Within HSE06@PBE, Cs3BiSbBr9 in P3m1 is found to have a computed smallest valence-to-conduction band gap at the same k-point of 2.967 eV. Within PBEsol+D3, trigonal Cd₃Zn₅S₈ in P3m1 is found to have a conduction-band effective mass of 0.16 m₀. Within vdW-DF-C09, monoclinic InGaO₃ in Cm (uniaxial strain ∥ [010]: +1.5%) (remark: doubtful) is found to have a hole conductivity effective mass (directional harmonic mean) of 3.687 m₀. GeCSi6 in Cm (-3.6% biaxial strain in the (100) plane) was studied in AM05, where its density of states within about 0.2 eV of the Fermi energy equals 0.132 states/eV per atom. trigonal CoNi₂Al₆ in P-3m1 was studied in DFT-PBE, where its volume per atom equals 15.2 A^3/atom. HfCo5NiGe6 in Cmm2 (+0.75% uniaxial strain along [100]) was studied in DFT-PBEsol, where its largest Ge–ligand distance in the first coordination shell equals 2.618 angstrom and its mean transverse strain ε_trans equals -0.169 %. hexagonal ReSeTe in P-6m2 was studied in DFT (LDA), where its density of states within about 0.2 eV of the Fermi energy equals 0.971 states/eV per atom and its maximum spin magnetic moment on a single atom equals 0.000 μB. Within MACE-MPA-0 (machine-learned potential), tetragonal InGe in I-4m2 is found to have a volume per atom of 23.3 A^3/atom.